Relaxed structures from a DFT study of these cases:
- (cyclopentadienyl)tris(dimethylamido)hafnium adsorbed on a full inhibitor layer of octylphosphonic acid (bound by OctPO3H2 + NH2* → PC8H18O3* + NH3; 4.3 per nm²) on amorphous Si3N4 with 4.3 NH2 and 4.3 NH per nm²
- the reaction [C8H17O3P]H* + HfCp(NMe2)3 → [C8H17O3P]Hf(C5H5)(NMe2)2* + HNMe2 (HfCp(NMe2)3 = (cyclopentadienyl)tris(dimethylamido)hafnium) at a full inhibitor layer of octylphosphonic acid (bound by OctPO3H2 + NH2* → PC8H18O3* + NH3; 4.3 per nm²) on amorphous Si3N4 with 4.3 NH2 and 4.3 NH per nm²
- the reaction N-H* + HfCp(NMe2)3 → N-Hf(C5H5)(NMe2)2* + HNMe2 (HfCp(NMe2)3 = (cyclopentadienyl)tris(dimethylamido)hafnium) at a full inhibitor layer of octylphosphonic acid (bound by OctPO3H2 + NH2* → PC8H18O3* + NH3; 4.3 per nm²) on amorphous Si3N4 with 4.3 NH2 and 4.3 NH per nm²
- (cyclopentadienyl)tris(dimethylamido)hafnium adsorbed on a full inhibitor layer of octylphosphonic acid (bound by OctPO3H2 + NH2* → PC8H18O3* + NH3; 4.3 per nm²), less one molecule per cell, on amorphous Si3N4 with 4.3 NH2 and 4.3 NH per nm²
- the reaction [C8H17O3P]H* + HfCp(NMe2)3 → [C8H17O3P]Hf(C5H5)(NMe2)2* + HNMe2 (HfCp(NMe2)3 = (cyclopentadienyl)tris(dimethylamido)hafnium) at a full inhibitor layer of octylphosphonic acid (bound by OctPO3H2 + NH2* → PC8H18O3* + NH3; 4.3 per nm²), less one molecule per cell, on amorphous Si3N4 with 4.3 NH2 and 4.3 NH per nm²
- the reaction N-H* + HfCp(NMe2)3 → N-Hf(C5H5)(NMe2)2* + HNMe2 (HfCp(NMe2)3 = (cyclopentadienyl)tris(dimethylamido)hafnium) at a full inhibitor layer of octylphosphonic acid (bound by OctPO3H2 + NH2* → PC8H18O3* + NH3; 4.3 per nm²), less one molecule per cell, on amorphous Si3N4 with 4.3 NH2 and 4.3 NH per nm²

They can include metastable forms and reference structures, such as a clean host or a free molecule. Learned potentials proposed many of the starting structures, and made any amorphous part.

A slab (C51H131HfN44O15P5Si31), relaxed in r2SCAN+rVV10 with the first 39 atoms held:
278
Lattice="10.7284 0 0 0.5929 10.8538 0 0 0 37.5" pbc="T T F"
H 2.188 4.547 6
H 5.754 2.33 6.18
H 10.494 4.261 6.169
H 3.997 7.335 6.398
H 6.981 8.052 6.418
H 3.483 2.948 6.589
H 6.258 10.457 6.727
H 5.228 4.859 6.786
Si 1.007 4.577 6.898
H 1.956 8.568 7.009
H 10.335 1.802 7.178
N 3.734 6.919 7.282
Si 5.192 1.868 7.478
N 3.711 2.662 7.536
N 8.811 6.255 7.483
H 2.967 10.382 7.474
N 5.474 0.144 7.553
H 8.732 0.884 7.606
H 11.187 8.916 7.608
N 0.959 6.191 7.706
Si 7.428 7.49 7.714
N 8.138 0.096 7.828
Si 4.791 5.75 7.882
Si 2.231 7.385 7.867
N 10.335 8.554 8.019
N 1.193 3.546 8.275
Si 10.277 6.88 8.401
N 3.258 10.443 8.433
Si 10.619 2.415 8.501
N 6.178 6.616 8.522
Si 6.697 0.455 8.707
N 6.376 2.136 8.839
Si 2.889 3.427 8.774
Si 9.291 9.658 8.783
Si 8.696 4.95 8.914
N 7.897 8.588 8.904
N 9.094 3.269 8.985
N 3.942 4.813 9.137
N 2.371 7.853 9.543
Si 2.259 0.793 9.619
N 0.539 1.147 9.563
Si 3.485 9.255 9.622
N 9.798 5.963 9.794
Si 7.483 3.039 9.864
N 7.275 4.749 9.89
N 3.077 2.259 9.998
N 4.979 8.645 10.023
Si 6.636 8.92 10.033
Si 6.418 6.203 10.215
N 7.099 10.53 10.332
N 9.632 10.549 10.308
Si 3.941 5.065 10.833
N 3.387 10.535 10.811
Si 10.497 0.316 10.894
Si 1.977 7.029 11.073
N 7.019 7.599 11.101
N 2.295 5.317 11.234
N 5.001 6.286 11.211
N 7.75 2.529 11.526
Si 10.019 5.755 11.464
Si 8.409 10.349 11.5
Si 3.659 2.452 11.626
Si 4.713 7.928 11.63
N 0.927 9.714 11.606
N 4.657 3.788 11.671
N 0.392 7.061 11.727
N 10.518 4.137 11.858
N 4.748 1.238 12.138
N 3.02 7.965 12.12
Si 4.384 10.7 12.245
N 10.463 1.385 12.28
Si 9.42 2.793 12.323
Si 10.612 8.569 12.323
N 8.962 8.868 12.332
Si 1.454 4.259 12.355
N 8.735 6.067 12.54
Si 7.913 7.534 12.532
Si 6.425 1.74 12.585
N 2.195 2.704 12.563
H 4.776 4.143 12.636
N 5.237 9.259 12.626
Si 2.186 9.373 12.71
N 7.377 0.37 12.872
Si 1.275 1.397 13.223
H 8.428 5.384 13.227
N 2.908 10.819 13.274
H 5.339 9.11 13.631
O 1.532 5.038 13.829
N 0.891 8.686 13.849
H 7.935 10.771 13.775
O 9.106 3.151 13.873
O 7.086 7.612 13.932
O 6.137 2.478 14.03
O 4.094 5.115 14.032
H 1.107 7.796 14.291
H 0.657 9.383 14.629
O 0.828 1.659 14.781
P 2.823 5.102 14.792
O 7.521 4.629 14.913
O 3.849 1.847 14.976
H 2.937 7.408 15.154
P 5.35 1.803 15.268
P 8.7 3.67 15.31
H 10.051 5.642 15.346
O 5.872 0.396 15.439
H 3.136 3.058 15.449
H 7.183 5.363 15.528
P 6.901 7.915 15.477
O 5.696 8.906 15.517
H 5.958 9.934 15.532
H 8.471 9.739 15.583
H 3.002 0.789 15.715
O 2.652 3.91 15.785
C 2.602 6.575 15.781
O 11.25 10.375 15.874
H 10.927 4.246 15.966
C 9.963 4.757 15.987
H 1.547 6.72 16.032
H 9.215 8.196 16.024
P 0.855 0.674 16.051
C 8.312 8.805 16.128
O 2.338 0.207 16.217
O 8.439 2.535 16.209
O 6.659 6.643 16.206
H 5.092 3.785 16.505
C 5.571 2.825 16.717
H 4.481 6.279 16.797
H 6.626 2.991 16.903
H 0.999 2.708 17.133
C 3.454 6.555 17.052
H 3.825 8.67 17.051
C 0.497 1.773 17.407
H 10.149 1.965 17.404
C 9.581 5.143 17.428
H 8.587 5.606 17.444
H 10.631 7.025 17.481
H 3.977 1.652 17.64
C 7.998 9.104 17.605
H 8.21 0.243 17.65
H 3.075 5.782 17.731
C 3.456 7.91 17.744
H 6.955 9.433 17.684
C 4.924 2.124 17.92
H 9.507 4.23 18.027
H 0.862 5.65 18.002
H 2.429 8.2 17.996
C 10.589 6.094 18.064
H 5.589 1.313 18.24
H 8.062 8.171 18.176
H 9.916 9.875 18.24
C 8.863 10.178 18.246
H 2.055 1.017 18.701
H 5.337 7.618 18.74
C 1.011 1.335 18.775
H 3.861 3.764 18.821
H 6.128 4.631 18.776
C 4.311 7.907 19.002
H 0.448 0.469 19.137
C 4.669 3.071 19.088
H 4.796 10.007 19.109
H 1.441 3.355 19.332
H 0.553 8.352 19.373
C 5.882 3.877 19.534
C 10.297 6.453 19.518
H 6.76 3.219 19.608
H 9.277 6.847 19.606
H 7.31 10.701 19.628
H 3.945 7.129 19.688
C 4.312 9.243 19.732
C 8.376 10.437 19.667
H 8.559 1.584 19.804
C 0.913 2.493 19.763
H 4.299 2.482 19.937
H 10.595 2.804 19.875
H 3.275 9.577 19.862
H 1.577 7.068 19.98
C 0.563 7.483 20.044
H 10.33 5.547 20.137
H 8.426 9.504 20.245
C 8.525 0.677 20.421
H 6.753 6.372 20.529
H 9.566 0.376 20.587
C 5.651 4.562 20.874
H 4.688 5.091 20.852
H 2.498 1.728 20.979
H 6.054 8.946 20.963
C 1.512 2.182 21.124
C 4.988 9.169 21.094
H 1.297 9.838 21.11
H 7.728 5.057 21.155
C 6.748 5.544 21.25
H 4.703 0.42 21.418
H 2.262 4.16 21.478
C 11.04 7.969 21.465
H 10.019 8.364 21.542
H 6.832 1.3 21.587
H 0.905 1.424 21.635
H 4.571 8.318 21.65
H 5.554 3.798 21.658
C 7.87 0.985 21.759
H 2.315 8.634 21.866
C 1.303 9.053 21.876
C 4.825 10.428 21.935
H 8.65 2.975 22.015
C 1.665 3.408 22.012
H 3.76 10.672 22.002
H 0.684 3.868 22.193
H 11.1 7.124 22.162
H 7.806 0.057 22.345
H 7.57 8.01 22.331
C 8.576 2.044 22.592
C 6.601 6.1 22.659
H 9.606 1.728 22.794
H 5.601 6.534 22.777
H 8.659 6.728 22.848
C 7.658 7.142 22.988
H 3.267 2.544 23.153
C 1.021 9.68 23.234
C 2.334 3.092 23.343
H 6.467 10.049 23.307
H 10.732 10.081 23.278
C 5.401 10.287 23.338
H 6.658 5.275 23.38
H 1.71 10.502 23.444
H 3.315 4.98 23.621
H 6.841 2.687 23.726
H 4.688 0.35 23.919
C 7.849 2.301 23.905
H 1.694 2.409 23.918
H 4.901 9.478 23.88
H 7.574 7.488 24.021
H 1.129 8.951 24.041
C 2.637 4.325 24.183
H 1.716 4.895 24.341
H 10.305 7.417 24.321
H 7.745 1.375 24.476
H 8.376 3.018 24.535
H 9.088 5.048 24.502
H 9.081 9.087 24.949
C 10.451 6.696 25.108
C 9.817 5.435 25.197
H 4.181 3.402 25.395
H 5.495 6.796 25.356
C 3.257 3.973 25.527
H 6.367 4.509 25.605
H 7.909 10.218 25.627
C 8.851 9.685 25.831
H 9.638 10.45 25.935
H 2.571 3.364 26.121
H 3.497 4.866 26.106
C 0.589 6.834 26.221
C 10.282 4.797 26.369
C 5.895 7.032 26.355
H 1.207 7.693 26.44
H 6.163 8.089 26.376
C 6.706 4.804 26.609
H 9.985 3.822 26.727
N 7.045 6.21 26.676
H 7.562 4.176 26.872
C 0.479 5.663 27.002
N 8.735 8.867 27.02
Hf 8.924 6.836 27.14
H 5.077 6.869 27.073
H 5.892 4.554 27.307
H 1.004 5.458 27.922
H 7.457 10.236 28.002
C 8.409 9.707 28.16
H 9.179 10.476 28.325
H 8.318 9.109 29.066
N 8.951 6.546 29.155
H 10.857 7.421 29.347
H 7.06 5.671 29.365
C 7.93 5.924 29.971
C 10.103 6.911 29.952
H 10.581 6.035 30.42
H 8.295 5.004 30.453
H 7.599 6.598 30.776
H 9.822 7.598 30.765

A slab (C51H131HfN44O15P5Si31), relaxed in r2SCAN+rVV10 with the first 39 atoms held:
278
Lattice="10.7284 0 0 0.5929 10.8538 0 0 0 37.5" pbc="T T F"
H 2.188 4.547 6
H 5.754 2.33 6.18
H 10.494 4.261 6.169
H 3.997 7.335 6.398
H 6.981 8.052 6.418
H 3.483 2.948 6.589
H 6.258 10.457 6.727
H 5.228 4.859 6.786
Si 1.007 4.577 6.898
H 1.956 8.568 7.009
H 10.335 1.802 7.178
N 3.734 6.919 7.282
Si 5.192 1.868 7.478
N 3.711 2.662 7.536
N 8.811 6.255 7.483
H 2.967 10.382 7.474
N 5.474 0.144 7.553
H 8.732 0.884 7.606
H 11.187 8.916 7.608
N 0.959 6.191 7.706
Si 7.428 7.49 7.714
N 8.138 0.096 7.828
Si 4.791 5.75 7.882
Si 2.231 7.385 7.867
N 10.335 8.554 8.019
N 1.193 3.546 8.275
Si 10.277 6.88 8.401
N 3.258 10.443 8.433
Si 10.619 2.415 8.501
N 6.178 6.616 8.522
Si 6.697 0.455 8.707
N 6.376 2.136 8.839
Si 2.889 3.427 8.774
Si 9.291 9.658 8.783
Si 8.696 4.95 8.914
N 7.897 8.588 8.904
N 9.094 3.269 8.985
N 3.942 4.813 9.137
N 2.371 7.853 9.543
Si 2.261 0.794 9.619
N 0.54 1.146 9.561
Si 3.487 9.254 9.622
N 9.794 5.965 9.794
Si 7.483 3.039 9.865
N 7.275 4.749 9.89
N 3.079 2.26 9.999
N 4.981 8.645 10.024
Si 6.637 8.919 10.035
Si 6.418 6.203 10.217
N 7.098 10.53 10.332
N 9.632 10.553 10.306
Si 3.94 5.065 10.833
N 3.392 10.534 10.808
Si 10.499 0.316 10.891
Si 1.977 7.028 11.071
N 7.019 7.599 11.107
N 2.294 5.316 11.228
N 5 6.286 11.209
N 7.751 2.528 11.527
Si 10.015 5.756 11.464
Si 8.409 10.349 11.499
Si 3.657 2.453 11.63
Si 4.713 7.927 11.631
N 0.928 9.712 11.594
N 4.656 3.79 11.675
N 0.39 7.061 11.721
N 10.515 4.137 11.852
N 4.747 1.24 12.141
N 3.02 7.965 12.117
Si 4.385 10.701 12.245
N 10.465 1.384 12.277
Si 9.422 2.791 12.319
Si 10.612 8.569 12.315
N 8.962 8.868 12.328
Si 1.449 4.263 12.35
N 8.734 6.067 12.546
Si 7.913 7.536 12.541
Si 6.425 1.738 12.589
N 2.192 2.709 12.565
H 4.777 4.15 12.637
N 5.235 9.258 12.63
Si 2.185 9.374 12.703
N 7.375 0.365 12.872
Si 1.274 1.4 13.223
H 8.446 5.387 13.245
N 2.904 10.823 13.264
H 5.336 9.107 13.634
O 1.517 5.051 13.819
N 0.889 8.687 13.838
H 7.937 10.764 13.774
O 9.126 3.142 13.874
O 7.096 7.626 13.948
O 6.145 2.469 14.036
O 4.077 5.181 14.012
H 1.104 7.797 14.28
H 0.656 9.384 14.621
O 0.833 1.655 14.788
P 2.809 5.144 14.777
O 7.562 4.603 14.946
O 3.849 1.877 14.982
H 2.896 7.456 15.165
P 5.348 1.805 15.279
P 8.739 3.633 15.324
H 3.151 3.096 15.434
H 10.071 5.618 15.406
O 5.841 0.391 15.459
P 6.905 7.906 15.5
H 7.232 5.341 15.559
O 5.68 8.875 15.552
H 8.428 9.762 15.616
H 5.926 9.895 15.564
H 3.021 0.771 15.678
O 2.666 3.949 15.77
C 2.558 6.611 15.774
O 11.259 10.356 15.855
P 0.882 0.64 16.032
H 0.243 4.213 15.975
C 10.001 4.711 16.016
H 1.498 6.743 16.015
H 9.218 8.234 16.023
O 2.363 0.152 16.14
O 8.494 2.483 16.207
O 6.683 6.624 16.217
C 8.301 8.818 16.152
H 5.381 3.885 16.348
C 5.62 2.871 16.686
H 4.428 6.319 16.794
H 6.674 2.838 16.949
C 3.394 6.567 17.052
H 1.018 2.646 17.205
H 3.745 8.687 17.168
C 0.588 1.671 17.46
C 9.615 5.04 17.47
H 8.596 5.446 17.509
H 10.239 1.806 17.575
H 3.697 2.399 17.563
H 10.533 6.988 17.598
C 8.02 9.098 17.641
H 8.161 0.264 17.662
H 3.025 5.76 17.692
C 3.384 7.884 17.816
H 6.971 9.393 17.76
C 4.739 2.492 17.879
H 9.597 4.108 18.044
H 0.867 5.659 18.039
C 10.566 6.027 18.132
H 2.356 8.151 18.097
H 9.947 9.929 18.146
H 8.139 8.167 18.206
C 8.888 10.196 18.24
H 5.038 1.51 18.269
H 2.297 0.847 18.483
H 4.711 4.536 18.52
C 1.275 1.148 18.723
H 5.268 7.474 18.742
C 4.825 3.547 18.979
H 0.774 0.243 19.085
C 4.261 7.781 19.054
H 6.986 3.558 19.164
H 4.777 9.863 19.258
H 1.727 3.136 19.374
C 10.262 6.275 19.607
H 10.969 8.301 19.628
H 3.977 3.429 19.66
H 9.203 6.544 19.725
H 3.89 6.97 19.698
C 8.53 10.431 19.703
C 1.326 2.211 19.813
C 6.1 3.537 19.811
H 7.464 10.687 19.779
H 8.62 1.616 19.855
C 4.361 9.056 19.877
H 1.464 7.118 20.047
H 0.317 2.455 20.164
H 10.404 5.342 20.169
H 6.25 5.648 20.183
C 0.407 7.375 20.196
H 3.357 9.39 20.171
H 9.829 0.412 20.255
H 8.652 9.491 20.262
C 8.769 0.66 20.375
H 6.155 2.598 20.38
H 3.185 1.482 20.581
C 6.13 4.726 20.765
H 6.23 8.547 20.803
C 2.211 1.797 20.978
C 5.225 8.859 21.116
H 5.151 4.811 21.256
H 5.134 0.073 21.415
H 8.193 4.555 21.362
H 1.793 0.908 21.468
H 2.716 3.824 21.477
H 0.673 9.733 21.555
C 10.895 7.656 21.673
H 4.825 8.022 21.705
C 7.207 4.659 21.835
H 9.823 7.824 21.848
C 8.471 0.822 21.859
H 7.441 1.178 21.996
C 2.429 2.902 22.002
H 2.02 8.702 21.995
C 5.336 10.088 22.005
H 9.433 2.734 22.091
H 7.398 6.775 22.135
C 0.949 8.867 22.169
H 0.434 6.772 22.267
H 4.334 10.391 22.331
H 9.105 10.69 22.339
H 7.063 3.753 22.44
H 10.454 1.36 22.471
H 4.43 2.29 22.508
H 1.485 3.13 22.513
C 9.436 1.753 22.581
C 7.209 5.882 22.743
H 7.223 9.536 22.914
C 3.503 2.569 23.029
H 6.205 6.016 23.165
C 6.223 9.854 23.219
H 4.123 4.588 23.379
H 9.24 5.656 23.47
H 3.205 1.685 23.608
C 0.711 9.183 23.639
H 10.369 9.27 23.849
H 6.331 10.757 23.826
C 8.23 5.797 23.866
H 3.484 7.786 23.933
H 5.808 9.07 23.856
H 1.181 10.128 23.926
C 3.788 3.728 23.972
C 9.109 1.917 24.058
H 8.102 2.321 24.192
H 1.122 8.406 24.288
H 2.849 4.035 24.446
H 8.022 4.955 24.532
H 8.238 6.704 24.473
H 9.147 0.954 24.575
H 9.804 2.596 24.557
H 5.778 3.133 24.587
H 1.099 5.709 24.641
H 3.473 6.244 24.809
C 3.782 7.289 24.874
H 4.884 7.298 24.907
C 4.822 3.409 25.04
H 3.299 9.871 25.199
H 4.498 2.57 25.661
H 4.995 4.264 25.698
C 0.776 5.657 25.671
H 10.283 7.506 25.888
N 3.208 7.931 26.035
C 3.601 9.32 26.105
H 4.696 9.427 26.185
C 10.686 6.608 26.332
H 1.717 3.778 26.41
C 1.093 4.64 26.599
H 3.151 9.807 26.971
Hf 2.218 6.795 27.424
H 5.77 5.637 27.661
C 10.492 6.171 27.662
C 0.473 4.961 27.831
H 5.025 7.236 27.844
H 11.196 9.162 27.763
H 4.491 3.655 28.167
N 3.709 5.618 28.176
C 5.035 6.218 28.239
H 9.923 6.685 28.422
H 2.789 3.784 28.642
C 3.76 4.273 28.709
H 0.529 4.387 28.743
C 0.934 9.198 28.752
N 1.947 8.174 28.894
H 1.365 10.204 28.868
H 5.403 6.261 29.276
H 10.863 9.098 29.503
H 4.064 4.274 29.766
C 2.578 8.234 30.194
H 3.332 7.453 30.29
H 3.067 9.207 30.357
H 1.846 8.103 31.007

A slab (C51H131HfN44O15P5Si31), relaxed in r2SCAN+rVV10 with the first 39 atoms held:
278
Lattice="10.7284 0 0 0.5929 10.8538 0 0 0 37.5" pbc="T T F"
H 2.188 4.547 6
H 5.754 2.33 6.18
H 10.494 4.261 6.169
H 3.997 7.335 6.398
H 6.981 8.052 6.418
H 3.483 2.948 6.589
H 6.258 10.457 6.727
H 5.228 4.859 6.786
Si 1.007 4.577 6.898
H 1.956 8.568 7.009
H 10.335 1.802 7.178
N 3.734 6.919 7.282
Si 5.192 1.868 7.478
N 3.711 2.662 7.536
N 8.811 6.255 7.483
H 2.967 10.382 7.474
N 5.474 0.144 7.553
H 8.732 0.884 7.606
H 11.187 8.916 7.608
N 0.959 6.191 7.706
Si 7.428 7.49 7.714
N 8.138 0.096 7.828
Si 4.791 5.75 7.882
Si 2.231 7.385 7.867
N 10.335 8.554 8.019
N 1.193 3.546 8.275
Si 10.277 6.88 8.401
N 3.258 10.443 8.433
Si 10.619 2.415 8.501
N 6.178 6.616 8.522
Si 6.697 0.455 8.707
N 6.376 2.136 8.839
Si 2.889 3.427 8.774
Si 9.291 9.658 8.783
Si 8.696 4.95 8.914
N 7.897 8.588 8.904
N 9.094 3.269 8.985
N 3.942 4.813 9.137
N 2.371 7.853 9.543
Si 2.258 0.793 9.619
N 0.539 1.147 9.567
Si 3.485 9.255 9.624
N 9.801 5.961 9.791
Si 7.48 3.041 9.861
N 7.275 4.75 9.889
N 3.078 2.259 9.997
N 4.978 8.646 10.022
Si 6.634 8.921 10.033
Si 6.419 6.205 10.217
N 7.1 10.531 10.334
N 9.633 10.546 10.308
Si 3.945 5.065 10.832
N 3.388 10.538 10.811
Si 10.496 0.314 10.898
Si 1.982 7.028 11.076
N 7.016 7.603 11.099
N 2.301 5.315 11.241
N 5.002 6.286 11.215
N 7.744 2.527 11.524
Si 10.021 5.753 11.461
Si 8.411 10.337 11.501
Si 3.66 2.45 11.623
Si 4.724 7.932 11.638
N 0.927 9.715 11.615
N 4.66 3.786 11.67
N 0.396 7.056 11.728
N 10.521 4.133 11.853
N 4.748 1.24 12.146
N 3.025 7.963 12.124
Si 4.384 10.696 12.248
N 10.455 1.386 12.284
Si 9.416 2.799 12.323
Si 10.613 8.562 12.325
N 8.964 8.862 12.333
Si 1.454 4.252 12.35
N 8.734 6.062 12.527
Si 7.906 7.528 12.537
Si 6.426 1.731 12.573
N 2.198 2.698 12.562
H 4.776 4.139 12.636
N 5.236 9.263 12.633
Si 2.188 9.368 12.719
N 7.37 0.358 12.872
Si 1.271 1.394 13.218
H 8.419 5.385 13.215
N 2.905 10.819 13.276
H 5.365 9.13 13.649
O 1.527 5.017 13.835
H 8.016 10.784 13.785
O 9.08 3.175 13.865
O 7.07 7.58 13.912
N 0.89 8.681 13.854
O 6.151 2.462 14.039
O 4.086 5.027 14.08
H 1.104 7.795 14.306
H 0.636 9.383 14.622
O 0.835 1.674 14.777
P 2.802 5.063 14.811
O 7.482 4.678 14.887
O 3.887 1.752 15.002
H 2.941 7.362 15.165
P 5.366 1.871 15.291
P 8.656 3.727 15.289
H 10.024 5.692 15.309
O 5.696 8.984 15.43
H 3.059 3.032 15.491
H 7.1 5.441 15.486
P 6.792 7.933 15.452
H 6.118 10.432 15.544
O 6.017 0.489 15.588
H 8.532 9.603 15.61
H 2.959 0.698 15.748
O 2.597 3.87 15.814
C 2.581 6.538 15.794
O 11.172 10.412 15.831
P 0.799 0.685 16.041
H 10.882 4.295 15.961
C 9.923 4.815 15.959
H 1.519 6.693 16.014
O 6.523 6.628 16.142
H 9.119 8.003 16.074
O 2.265 0.172 16.246
O 8.393 2.598 16.198
C 8.269 8.689 16.15
H 5.031 3.864 16.467
C 5.551 2.933 16.708
H 6.599 3.15 16.884
H 4.429 6.244 16.866
H 3.817 8.636 17.021
H 0.897 2.738 17.091
C 3.398 6.535 17.089
C 0.44 1.79 17.394
H 10.087 1.944 17.419
C 9.515 5.211 17.39
H 8.542 5.719 17.376
H 8.287 0.105 17.604
H 10.633 7.058 17.574
C 7.95 9.028 17.618
H 4.023 1.692 17.655
C 3.405 7.915 17.733
H 6.924 9.412 17.672
H 2.985 5.79 17.779
C 4.939 2.228 17.928
H 2.375 8.236 17.942
H 9.375 4.294 17.974
H 0.8 5.612 18.024
C 10.543 6.091 18.09
H 7.953 8.104 18.208
C 8.862 10.072 18.248
H 5.65 1.468 18.273
H 9.894 9.704 18.295
H 2.067 1.127 18.656
C 1.013 1.404 18.755
H 3.784 3.837 18.768
H 6.022 4.809 18.776
H 5.236 7.584 18.805
C 4.221 7.946 19.015
H 4.846 10.011 18.996
C 4.617 3.188 19.067
H 0.496 0.528 19.159
H 1.387 3.453 19.242
H 8.583 1.589 19.521
C 5.78 4.053 19.535
H 6.681 3.432 19.649
C 10.217 6.339 19.559
H 9.241 6.832 19.648
C 8.36 10.46 19.635
H 7.295 10.718 19.56
C 0.893 2.589 19.708
H 3.789 7.242 19.741
C 4.29 9.328 19.653
H 3.276 9.742 19.726
H 10.567 2.867 19.822
H 0.617 8.158 19.791
H 4.256 2.594 19.915
H 10.118 5.372 20.07
H 1.531 6.697 20.127
C 8.514 0.777 20.258
C 0.551 7.173 20.268
H 8.408 9.592 20.31
H 9.544 0.477 20.484
H 6.739 6.455 20.605
H 4.538 5.313 20.761
H 2.53 1.966 20.941
C 5.469 4.739 20.86
H 5.934 8.881 20.971
C 4.92 9.298 21.038
H 5.005 0.482 21.144
C 1.514 2.351 21.074
H 1.577 9.799 21.16
H 6.866 1.706 21.285
C 6.579 5.657 21.345
H 2.139 4.382 21.366
H 7.521 5.096 21.391
C 7.858 1.303 21.528
H 8.873 3.196 21.53
H 0.96 1.569 21.608
H 5.269 3.971 21.622
H 3.374 0.231 21.734
H 4.348 8.604 21.667
C 4.971 10.652 21.73
C 11.017 7.326 21.763
C 1.575 3.616 21.917
H 10.05 7.824 21.915
H 0.562 4.018 22.046
H 7.682 0.469 22.22
C 8.673 2.377 22.233
H 10.92 6.324 22.197
C 1.368 9.592 22.212
H 2.354 7.67 22.255
H 11.12 10.029 22.447
H 9.653 1.967 22.507
H 7.665 7.954 22.457
C 1.376 8.098 22.508
C 6.307 6.284 22.706
H 5.388 6.879 22.657
H 2.12 10.121 22.804
H 3.188 2.921 23.163
H 6.994 3.32 23.229
H 8.379 6.548 23.244
C 7.468 7.149 23.172
H 6.479 10.099 23.193
C 5.49 10.565 23.158
C 2.213 3.413 23.285
H 6.118 5.492 23.441
C 7.983 2.923 23.475
H 3.086 5.363 23.491
H 4.978 0.698 23.622
H 1.258 7.946 23.587
H 4.824 9.956 23.777
H 1.595 2.723 23.876
H 8.562 3.73 23.931
H 8.763 10.024 23.91
C 2.395 4.718 24.049
H 1.438 5.25 24.082
H 7.287 7.602 24.149
H 7.848 2.138 24.225
H 10.039 8.924 24.435
H 10.242 6.744 24.558
C 9.442 9.781 24.743
H 10.12 10.644 24.86
H 5.239 7.46 25.392
H 3.858 3.983 25.474
C 2.904 4.519 25.469
H 6.643 0.136 25.59
C 10.27 6.58 25.625
H 8.884 4.861 25.88
H 6.013 5.173 25.972
H 3.053 5.473 25.98
N 8.712 9.512 25.961
H 2.19 3.936 26.059
H 5.966 8.847 26.217
C 9.556 5.581 26.321
H 0.921 8.175 26.349
C 5.643 7.812 26.356
C 7.977 10.704 26.354
H 8.062 0.71 26.483
C 11.012 7.331 26.569
N 6.738 6.976 26.814
C 6.295 5.606 26.946
H 4.81 7.811 27.077
Hf 8.579 7.809 27.107
H 7.45 10.545 27.297
H 7.071 4.977 27.385
H 5.406 5.537 27.592
C 9.846 5.716 27.699
C 10.75 6.797 27.852
H 9.443 5.112 28.5
H 10.059 9.741 28.718
H 0.431 7.154 28.786
N 8.271 8.655 28.934
H 6.464 7.751 29.466
C 9.277 9.554 29.461
H 8.843 10.53 29.729
C 7.216 8.417 29.892
H 6.719 9.356 30.182
H 9.76 9.152 30.366
H 7.596 7.958 30.819
